Simulation summary

compound & case & theory & result \\
\hline
gaseous SeCl(NEtMe) & - & PBE0-D3(BJ) & d_Se-Cl (central atom-ligand bond) 2.226 angstrom; d_Se-N (central atom-ligand bond) 1.780 angstrom; IAO partial charge of the central Se atom 0.41 e; q_Bader(Se), central atom 0.69 e \\
gaseous SeCl(NH2)⁻ & doublet, in loosely held pieces, anion of: amidochloroselenium & ωB97X-D3(BJ) & distance between the selenium and chlorine atoms 4.577 angstrom; distance between the selenium and nitrogen atoms 1.764 angstrom \\
gaseous SeCl(SH)⁻ & doublet, anion of: chloro(sulfanyl)selenium & ωB97X-D3(BJ) & distance between the selenium and chlorine atoms 2.667 angstrom; distance between the selenium and sulfur atoms 2.226 angstrom; θ_Cl-Se-S 144 deg \\
gaseous SeCl(SH) & name: chloro(sulfanyl)selenium & ωB97X-D3(BJ) & distance between the selenium and chlorine atoms 2.169 angstrom; distance between the selenium and sulfur atoms 2.146 angstrom; θ_Cl-Se-S 103 deg \\